Simulation summary

| Crystal | System | Functional | Remark | Result |
|---|---|---|---|---|
| H/Ge(110) at a coverage of one H on every top-layer Ge atom | etch step (*Ge)(*GeH)2Ge(OCH3) + HCl(g) → (*Ge)(*GeH)GeCl(OCH3) + *GeH2 (HCl breaking the Ge-Ge chain bond), 1.36 nm² cell | HSE06-D3(BJ)//r²SCAN+rVV10 with a ωB97M-V cluster correction | not checked against measurements | adsorption energy of the pre-reaction complex (negative if exothermic) -0.29 eV; reaction energy from separated reactants to product 0.50 eV |
| fluorinated β-Ga2O3(010) with 11.6 F/nm² | ligand transfer F* + TiCl4 → Cl* + TiFCl3, which hands Cl to a top Ga atom (originally bonded to 3 F and 2 O; already with 2 Cl in place of as many F), 1.37 nm² cell | ωB97M-V//r²SCAN+rVV10 | not checked against measurements; the surface is metastable, as it has a lower form | adsorption energy of the unreacted molecule (negative = exothermic) -1.36 eV |
| low-cristobalite SiO2(101) with 4.9 single silanol groups per square nanometre | reaction O-Cu(acac)* + HCOOH → O-Cu(O2CH)* + Hacac (co-reactant's ligand exchange; following O-H* + Cu(acac)2 → O-Cu(acac)* + Hacac; the grafted Cu is bonded to one O of the surface), 1.63 nm² cell | ωB97M-V//r²SCAN+rVV10 | not checked against measurements | precursor-state adsorption energy before reaction (negative = bound) -1.01 eV; overall reaction energy, from separated reactants to separated products 1.08 eV; energy of the separated products relative to the separated reactants, at the best site found 0.53 eV; energy of the adsorbed products relative to the separated reactants, before desorption -0.22 eV; desorption energy of the gaseous product 1.29 eV |
| bare Ta(110) facet | reaction BH3 → BH2* + H* (dissociative adsorption), 1.23 nm² cell | rev-vdW-DF2//r²SCAN+rVV10 | not checked against measurements | precursor-state adsorption energy before reaction (negative = bound) -2.78 eV; reaction energy relative to the separated reactants -3.21 eV; reaction energy at the most stable site found, from separated reactants to product -3.40 eV |